Calculated properties

According to GGA-PBEsol, AlAs (F-43m) (in biaxial tension in (111), equal strains in the plane, free along its normal) has an average in-plane true stress at 24% biaxial strain of 13.7 GPa and an average in-plane true stress at 26% biaxial strain of 13.5 GPa.
According to RPBE, BAs (#216) ((110) equi-biaxial tensile straining with free Poisson relaxation perpendicular to the plane) has an average in-plane true stress at 0.8% biaxial strain of 2.54 GPa, an average in-plane true stress at 2% biaxial strain of 6.05 GPa, an average in-plane true stress at 4% biaxial strain of 11.1 GPa, an average in-plane true stress at 6% biaxial strain of 15.2 GPa, an average in-plane true stress at 8% biaxial strain of 18.4 GPa and an average in-plane true stress at 10% biaxial strain of 20.8 GPa.
According to RPBE, GaSb (#216) ((111) equi-biaxial tensile straining with free Poisson relaxation perpendicular to the plane) has an average in-plane true stress at 0.8% biaxial strain of 0.73 GPa, an average in-plane true stress at 2% biaxial strain of 1.74 GPa, an average in-plane true stress at 4% biaxial strain of 3.18 GPa, an average in-plane true stress at 6% biaxial strain of 4.31 GPa, an average in-plane true stress at 8% biaxial strain of 5.18 GPa and an average in-plane true stress at 10% biaxial strain of 5.85 GPa.
According to RPBE, TiAl (#123) (L1_0 structure, equibiaxial tension in the (100) plane, stress-free along the normal) has an average in-plane true stress at 9.6% biaxial strain of 8.56 GPa, an average in-plane true stress at 10% biaxial strain of 8.52 GPa, an average in-plane true stress at 10.5% biaxial strain of 8.38 GPa, an average in-plane true stress at 11% biaxial strain of 7.90 GPa and an average in-plane true stress at 12% biaxial strain of 5.53 GPa.
At the GGA-PBEsol level, ZnO (#186) (hexagonal wurtzite, stretched by the same strain along both axes in (10-10), thickness unconstrained) (remark: past the first instability in r2SCAN) shows an average in-plane true stress at 14% biaxial strain of 21.7 GPa, an average in-plane true stress at 14.6% biaxial strain of 21.7 GPa and an average in-plane true stress at 15% biaxial strain of 21.5 GPa.